Calculated properties

We ran r²SCAN on FeNi4Al6 [Immm] and found that its bulk modulus is 149 GPa. When orthorhombic Ca2Si [Pnma] is calculated with r2SCAN+rVV10, the bulk modulus is 40 GPa. We ran PBEsol on W2MnB4 [Immm] and found that its bulk modulus is 319 GPa. When Mg2BPN4 [I-4] is calculated with r²SCAN, the bulk modulus is 207 GPa. We ran r2SCAN+U on NiBO2 [I-42d] and found that its bulk modulus is 225 GPa. We ran r²SCAN on NbWO4 [I4_1md] and found that its bulk modulus is 281 GPa. We ran r²SCAN on GdY3COCl4 [P3m1] and found that its bulk modulus is 26 GPa. When BaLaFe4As4 [P4/mmm] is calculated with r²SCAN, the bulk modulus is 73 GPa. We ran r²SCAN on Y2MoFe3 [R-3m] and found that its bulk modulus is 102 GPa. When Cs2MnI4 [P2_1/m] is calculated with r2SCAN+U+rVV10, the bulk modulus is 10 GPa. When Mn2SiTe4 [Pccm] is calculated with r2SCAN+rVV10, the bulk modulus is 16 GPa. We ran r2SCAN+U on NiMo2O6 [P4_2/mnm] and found that its bulk modulus is 202 GPa.